crystal, space group, system, theory, remark, result
tetragonal LaPdSb₂, #129, "(1 0 0) slab, slab thickness = 4.5 Å", HISS+SOC, -, calculated E_gap 0.00 eV
triclinic ordered Ga₀.₃₇₅Al₀.₆₂₅P₀.₅As₀.₅, #1, "tin dopant on a gallium site (Sn_{Ga}) (site 3 of 3), 1 of 6 replaced", r²SCAN, -, a-axis length 3.989 Å; b-axis length 8.805 Å; lattice parameter c 10.45 Å; avg. dopant–NN distance (4 neighbors) 2.601 Å; relative variation of the volume per atom 1.657 %
TaSnSe2, P63/mmc, "neutral Ta vacancy, 32-atom cell, from the pure elements", GGA-PBEsol, -, energy of formation 3.94 eV
InAl2NAs2, Cm, -, r2SCAN+D3(BJ), -, calculated E_gap 0.00 eV
IrPd5, P-6m2, "(11-20) surface, 4.1 Å film", LDA, doubtful: it includes the strain energy of another functional's geometry, surface energy γ 2.48 J/m²
D019 Fe3Ga, P63/mmc, "(10-10) surface, 4.4 Å film", HSE06, doubtful: it includes the strain energy of another functional's geometry, surface energy γ 1.59 J/m²
tetragonal SrPdSi₃, #107, "germanium dopant on a silicon site (Ge_{Si}) (5-fold site), 1 of 27 replaced", optB88-vdW, doubtful: it includes the strain energy of another functional's geometry, substitutional energy 0.00 eV
tetragonal TiPtAuCu, #119, -, MGGAC, -, average band velocity magnitude at E_F 1.696 10⁵ m/s
monoclinic Pb₇SSe₅Te, #8, "neutral missing selenium atom (v_{Se}) (site 1 of 5), 42-atom host supercell", BEEF-vdW, -, calculated maximum bandgap in the neighbourhood of the Fermi energy 0.458 eV; calculated ε(lowest unoccupied) − ε(highest occupied) 0.458 eV
orthorhombic RuCo₃Cu₂, #38, -, GGA-PBEsol, -, electronic density of states near the Fermi level (within about 0.4 eV) 1.069 states/eV per atom; spin polarization P close to the Fermi level -22.19 %; largest on-site spin moment 1.474 μB
monoclinic Ca₃Pd₂Sn₃, #12, "(0 1 0) slab, slab thickness = 9.2 Å", HSE06, doubtful: it includes the strain energy of another functional's geometry, surface energy γ 0.95 J/m²
rhombohedral InGa₅P₆, #146, "cadmium dopant on an indium site (Cd_{In}), 1 of 4 replaced", SOGGA, doubtful: it includes the strain energy of another functional's geometry, substitutional energy 0.93 eV
Ba4Sn2Bi5, P2/m, -, AM05, doubtful: it includes the strain energy of another functional's geometry, formation energy from the elements -0.69 eV/atom
trigonal Ba₃ScRu₂O₉, #164, "potassium dopant on a barium site (K_{Ba}) (site 1 of 2), 1 of 6 replaced", WC, -, electronic density of states near the Fermi level (within about 0.4 eV) 0.475 states/eV per atom; net magnetic moment of the simulation cell (spin only) 0.000 μB; largest on-site spin moment 1.149 μB
RhAl5, I4/mcm, "Ag substituting for Rh, 12.5% Ag", r2SCAN+SOC, -, electronic density of states near the Fermi level (within about 0.4 eV) 0.289 states/eV per atom
tetragonal HfRhNi₂, #123, "cobalt dopant on a rhodium site (Co_{Rh}), 1 of 8 replaced", SevenNet-l3i5 (machine-learned potential), -, substitutional energy 0.85 eV
tetragonal Ti₁₂PtIn₃, #123, "neutral missing indium atom (v_{In}) (site 2 of 2), 32-atom host supercell", LDA, -, electronic density of states near the Fermi level (within about 0.4 eV) 1.552 states/eV per atom
monoclinic Ta₃V₂C₅, #12, "(1 0 0) slab, slab thickness = 4.4 Å", r2SCAN+SOC, doubtful: it includes the strain energy of another functional's geometry, surface energy γ 3.66 J/m²
La2TiN2TeS, I4mm, -, vdW-DF, doubtful: it includes the strain energy of another functional's geometry, enthalpy of mixing ΔH_mix from the I4/mmm end members La₂TiN₂S₂ and La₂TiN₂Te₂ 5.605 meV/atom
tetragonal V₆MoFe, #123, "neutral missing molybdenum atom (Va_{Mo}), 32-atom cell, μ_i = μ_i(pure element)", GGA-PBEsol, -, energy of formation 3.66 eV
rhombohedral KCrSeTe, #160, "(112̄0) slab, slab thickness = 3.9 Å", r2SCAN+rVV10, -, magnetic moment per atom 0.75 Bohr magnetons per atom
tetragonal LaSc₅Al₄, #123, "(1 1 0) slab, slab thickness = 9.5 Å", GGA-PBEsol, -, vacuum work function 3.49 eV
cubic V₆FeIr, #200, "neutral iron on the vanadium site (Fe_{V}), 32-atom host supercell", r²SCAN, doubtful, mean outward displacement of first-shell atoms from the defect site -0.004 Å; greatest distance moved by any host atom 0.017 Å
TiV2Se6, -, sheet, HISS, doubtful: this k-mesh is coarse for a metal, vacuum work function 5.75 eV